Calculated properties

When the gas-phase dissociation Si(CH2tBu)(OMe)3⁺ → Si(CH2tBu)(OMe)2 + OCH3⁺ (rearranged) is calculated with ωB97M-V//ωB97X-D3(BJ) (remark: not checked against measurements), the dissociation energy at 0 K is 3.59 eV. We ran ωB97M-V/SMD//B3LYP-D4 on the aqueous cleavage of the Si-O bond of Si(OH)3-OSn(OH)3 (a cluster model of a silicate of Sn) by water (3 further explicit waters, in pure water, associative path) (remark: this method missed its lab check; includes the metal's uptake of water; the metal may hold too few waters; forms with a further bridge, which can be much lower, were left out) and found that its ΔEel(separated reactants → reactant complex) is -107.2 kJ/mol, its ΔEel(separated reactants → TS1, Si–O formation + H transfer) is -39.5 kJ/mol, its Eel(adduct intermediate) − Eel(separated reactants) is -72.5 kJ/mol, its electronic energy of the second transition state (Si–O bond breaking) with respect to the isolated reactants is -60.0 kJ/mol and its electronic energy change from the isolated reactants to the product complex is -90.5 kJ/mol.